Simulation summary

Hg5Cd2 (C2/m) by r2SCAN+rVV10 => mass density 12.37 g/cm³, E_compound − E_competing phases 6 meV per atom, cohesive energy 0.91 eV/atom, total density of states (TDOS) at E_F 0.31 per eV per atom
Ce2BiTe (P4/mmm) by a learned potential, on slabs that it relaxed and DFT didn't => mean surface energy γ of the equilibrium morphology (slabs relaxed by ML force field, not by DFT) 0.618 J m-2, area fraction of the dominant facet family in the Wulff shape (MLIP-relaxed slabs, no DFT relaxation) 68 %, flatness of the Wulff polyhedron based on surface slabs relaxed only with a machine-learned force field 1, elongation of the Wulff construction from slabs optimized with a machine learning interatomic potential but not with DFT 1.05, Wulff particle sphericity Ψ (surface slabs relaxed by a machine-learning force field, not DFT) 0.81
ScGa(BO3)2 (R-3), (10-14) slab by r2SCAN => γ_surf 0.91 J m-2
Y2HgTl (Fm-3m) by r2SCAN => formation energy per atom -0.53 eV/atom
Hf3SiN2 (P63/mmc), (10-10) surface by PBEsol => work function φ 3.12 eV
CsI4 (P21/c), (001) slab by r2SCAN+rVV10 => γ_surf 0.16 J m-2
monoclinic Ga2O3, manganese at the gallium position (Mn_Ga) by r2SCAN, against HSE06's band edges => E_C − E_D 1.49 eV, E_A − E_V 3.68 eV, trap depth of the deepest defect level, relative to the nearest band edge 1.49 eV, defect-related photoluminescence (PL) peak energy 1.63 eV, classical capture barrier height in the configuration coordinate diagram 0.62 eV
Al2C (P63/mmc) by HSE06 => computed bandgap energy 0.39 eV